Within rMS-RPBEl, VPb2Br6 (C2/m, No. 12) is found to have a net magnetic moment of 0.33 μB/atom.